Calculated properties

Crystal & Space group & System & Theory & Remark & Result \\
\hline
Au5AgZn4 & P4/mmm & Mg substituting for Zn (8-fold site), 1 in 16 & PET-OMat-S (machine-learned potential) & - & substitution energy E_sub -0.81 eV \\
(100)-oriented orthorhombic nickel disulfide surface & Pnnm & 18.1 Å film & r²SCAN & - & E_vac − EF 5.18 eV \\
In4Te2SeS & R3m & - & r2SCAN+D3(BJ) & - & calculated largest spacing between adjacent energy levels near the Fermi level 0.600 eV; calculated HOMO-LUMO gap 0.600 eV \\
hexagonal ZrPd2Sb & P63/mmc & Si-for-Sb substitution (SiSb), 1 in 8 & r²SCAN & - & density of states within about 0.4 eV of the Fermi energy 0.497 states/eV per atom \\
Tl2SnF2BrCl3 & C2 & - & LDA & doubtful: it includes the strain energy of another functional's geometry & heat of formation -1.69 eV/atom \\
monoclinic FeCoPt2 & Cm & neutral Co vacancy defect (VCo), 36-atom cell & r²SCAN & doubtful: this method may have relaxed the cell to another structure than the given one & density of states within about 0.4 eV of the Fermi energy 0.580 states/eV per atom; spin polarisation in the vicinity of the Fermi level -50.57 %; M_tot per cell 51.48 μ_B; largest single-site spin moment (m_max) 3.374 μ_B \\
orthorhombic HfZrTaWSi2 & Pmn21 & - & TM & doubtful: it includes the strain energy of another functional's geometry & heat of formation -0.81 eV/atom \\
ZrMoN2 & P31m & - & rVV10 & - & calculated HOMO-LUMO gap 0.094 eV \\
rhombohedral Mg3Pd3In & R-3m & Au-for-Pd substitution (AuPd), 1 in 12 & vdW-DF3-opt1 & - & density of states within about 0.4 eV of the Fermi energy 0.366 states/eV per atom \\
tetragonal LaRhGa4Ge2 & P4/mmm & - & GGA-PBEsol & - & elastic stiffness c44 38.60 GPa; longitudinal wave velocity of the polycrystalline aggregate 4.264 km/s \\
(11-20)-oriented rhombohedral SrPbSe2 surface & R-3m & 6.5 Å film & HSE & - & ionization potential 4.17 eV \\
(110)-oriented orthorhombic AgHS surface & Ama2 & 6.5 Å film & HSE12s & - & E_vac − E_CBM 3.05 eV \\